Simulation summary

[PET-OMat-S (machine-learned potential)] SnMg2Se4 [I-42m, tetragonal]: softest optical mode frequency at q = 0 (negative if unstable) = 63.85 cm-1
[MACE-MPA-0 (machine-learned potential)] Al4AuMg [C2/m, monoclinic]: softest optical mode frequency at q = 0 (negative if unstable) = 49.13 cm-1
[HSE] La2CSe [P63/mmc, hexagonal]: softest optical mode frequency at q = 0 (negative if unstable) = -142.7 cm-1
[GGA-PBEsol] HfBC [P63/mmc]: softest optical mode frequency at q = 0 (negative if unstable) = 76.16 cm-1, 300 K lattice-scattering resistivity in the basal plane = 21.13 μΩ-cm, e-ph resistivity at 300 K (I ∥ c) = 19.79 μΩ-cm, electron-phonon coupling constant λ = 1.114, average distance an electron travels between collisions at 300 K = 3.834 nm
[r²SCAN] Bi3AuCo [P21/m, monoclinic], (001) in-plane biaxial strain of +2%, no out-of-plane cell relaxation: softest optical mode frequency at q = 0 (negative if unstable) = 25.04 cm-1
[r²SCAN] Al2ScN3 [I-4m2, tetragonal], at a pressure of 10 GPa: softest optical mode frequency at q = 0 (negative if unstable) = 210.3 cm-1, orientation-averaged phonon thermal conductivity at 300 K = 103.7 W m-1 K-1, phonon thermal conductivity κ_ph in the plane normal to c at 300 K = 132.0 W m-1 K-1, direction-averaged lattice contribution to the thermal conductivity at 300 K with every element isotopically pure = 103.8 W m-1 K-1
[HSE] Bi3AuCu2Ba6 [Immm, orthorhombic]: softest optical mode frequency at q = 0 (negative if unstable) = 30.97 cm-1
[PET-OMAD-S (machine-learned potential)] Si4GeSn3 [R3m], +1% biaxial strain in the (0001) plane: softest optical mode frequency at q = 0 (negative if unstable) = 28.05 cm-1
[GFN1-xTB (tight binding)] Al2GaBAs4 [R3m, rhombohedral]: softest optical mode frequency at q = 0 (negative if unstable) = 29.10 cm-1
[PET-MAD-S 1.6 (machine-learned potential)] AlAgMo3Ti3 [R3, rhombohedral]: softest optical mode frequency at q = 0 (negative if unstable) = 116.1 cm-1
[HSE06+D3(BJ)] InAl3Te4 [P63mc]: softest optical mode frequency at q = 0 (negative if unstable) = 14.02 cm-1
[HSE] MoZn3O6 [R-3, rhombohedral]: softest optical mode frequency at q = 0 (negative if unstable) = -131.9 cm-1
[HSE] CuLaBaO4 [I4mm, tetragonal] (remark: doubtful: it relaxed to a cell whose proportions differ from the given one's by over 8%): softest optical mode frequency at q = 0 (negative if unstable) = 94.80 cm-1
[PET-OMat-S (machine-learned potential)] Pt3NiTa6 [Amm2, orthorhombic], (100) in-plane biaxial strain of +1.5%, no out-of-plane cell relaxation: softest optical mode frequency at q = 0 (negative if unstable) = 44.94 cm-1
[r²SCAN] MnGaSi [I4/mmm], +1% biaxial strain in the (001) plane: softest optical mode frequency at q = 0 (negative if unstable) = 90.00 cm-1
[r²SCAN] lithium hexafluoroarsenate (LiAsF6) [Fm-3m, cubic]: softest optical mode frequency at q = 0 (negative if unstable) = -59.71 cm-1, average ε_∞ = 1.854, directionally averaged long-wavelength refractive index = 1.362, double refraction (n_e − n_o) = 0.000